Calculated properties

| formula | space group | system | functional | remark | result |
|---|---|---|---|---|---|
| ordered Ta0.6Nb0.4W | P2/m | (110) surface, 4.7 Å thick | r2SCAN+SOC | - | density of states within about 0.2 eV of the Fermi level 0.898 states/eV per atom |
| Y2ZnGa3 | P3m1 | - | HSE06 | - | density of states within about 0.2 eV of the Fermi level 0.398 states/eV per atom |
| SnNbTa | I4mm | - | r²SCAN | - | density of states within about 0.2 eV of the Fermi level 0.419 states/eV per atom; mean Fermi velocity 4.826 10⁵ m/s |
| Ni4PdCo | P3m1 | (11-20) surface, 7.6 Å thick | AM05 | - | density of states within about 0.2 eV of the Fermi level 1.562 states/eV per atom; spin polarisation near the Fermi level -77.10 %; largest spin moment on one atom 1.931 μB |
| CaSn2Bi2 | Cmcm | (001) surface, 6.9 Å film | SG4 | - | density of states within about 0.2 eV of the Fermi level 0.633 states/eV per atom |
| CuTiGe | P63mc | (11-20) surface, 6.1 Å film | PBEsol | - | density of states within about 0.2 eV of the Fermi level 0.812 states/eV per atom |
| Sc2SiS | - | (11-20)-oriented slab, ≈7-Å-thick layer, film plane {110} in the underlying cubic frame, outermost Sc exchanged for In | HSEsol+SOC | doubtful | density of states within about 0.2 eV of the Fermi level 0.149 states/eV per atom |
| La5Ag4Sn | P4/mmm | (101) surface, 14.6 Å film | HSE06 | - | density of states within about 0.2 eV of the Fermi level 0.689 states/eV per atom |
| In2VZr3C2 | P3m1 | (11-20) surface, 6.5 Å thick | r2SCAN+D3(BJ)-ATM | - | density of states within about 0.2 eV of the Fermi level 0.640 states/eV per atom |
| Ru2YbGe2 | I4/mmm | (100) surface, 6.3 Å thick | LDA | doubtful | density of states within about 0.2 eV of the Fermi level 0.660 states/eV per atom |
| Ga3Fe7 | C2/m | - | OFR2 | - | density of states within about 0.2 eV of the Fermi level 0.446 states/eV per atom; spin polarisation near the Fermi level -31.96 %; largest spin moment on one atom 2.442 μB |
| Ti6Bi2P | - | (10-10) film, about 12 Å thick (on the ordered crystal's own axes), with Zr for the outermost Ti | PBEsol | doubtful: the average over energy may be far from the value at the Fermi level itself, and can even change the other way | density of states within about 0.2 eV of the Fermi level 0.825 states/eV per atom |
| MnPt6Zn5 | Cmmm | (010) surface, 12.0 Å film | r²SCAN | not the ground state | density of states within about 0.2 eV of the Fermi level 0.294 states/eV per atom; spin polarisation near the Fermi level -8.67 %; largest spin moment on one atom 4.094 μB |
| Al2Cu4Ag | I4/mmm | (100) surface, 6.0 Å thick | r²SCAN | doubtful: the cells may differ in a second way, such as a distortion that only some of them made, so their differences needn't come from the stated change | density of states within about 0.2 eV of the Fermi level 0.292 states/eV per atom |
| AuBa2 | I4/mcm | (100) surface, 11.8 Å thick | r2SCAN+rVV10 | - | density of states within about 0.2 eV of the Fermi level 0.845 states/eV per atom |
| AgIn5 | P4/mmm | - | HSE06 | - | density of states within about 0.2 eV of the Fermi level 0.402 states/eV per atom |
| Ga2Zn2Mn3 | C2/m | (100) surface, 4.5 Å thick | PBEsol | - | density of states within about 0.2 eV of the Fermi level 0.748 states/eV per atom; largest spin moment on one atom 2.834 μB |
| AlTa2 | I4/mcm | (101) surface, 5.9 Å thick | r²SCAN | - | density of states within about 0.2 eV of the Fermi level 0.783 states/eV per atom |
| YSc8 | I4/mmm | (110) surface, 20.7 Å film | PBEsol | - | density of states within about 0.2 eV of the Fermi level 2.113 states/eV per atom |
| ordered LaSe0.8S0.2 | I4/mmm | - | TASK | - | density of states within about 0.2 eV of the Fermi level 0.529 states/eV per atom |
| Al4HfZr2C6 | R-3m | (10-11) surface, 8.6 Å film | r²SCAN | - | density of states within about 0.2 eV of the Fermi level 0.277 states/eV per atom |
| NiCaAsN | P4/nmm | (100) surface, 3.7 Å thick | BEEF-vdW | - | density of states within about 0.2 eV of the Fermi level 0.182 states/eV per atom |
| B11 TiAg | P4/nmm | (101) surface, 8.1 Å film | HISS | doubtful | density of states within about 0.2 eV of the Fermi level 0.538 states/eV per atom |
| L12 PdCo3 | - | - | v2-sregTM | - | density of states within about 0.2 eV of the Fermi level 0.834 states/eV per atom; mean Fermi velocity 3.288 10⁵ m/s; spin polarisation near the Fermi level -68.77 %; largest spin moment on one atom 1.870 μB |